Simulation summary

At the r²SCAN+SOC level, Al substituting for Si (4-fold site) in CoPdGe2Si2 (R3m) (1 in 8) (remark: doubtful: it includes the strain energy of another functional's geometry) shows a substitution energy of -0.76 eV.
At the MACE-MPA-0 (machine-learned potential) level, AlCo2Ti3 (P4/mmm) shows a minimum optical phonon frequency ω_min at the Γ point (imaginary modes negative) of 84.11 cm-1.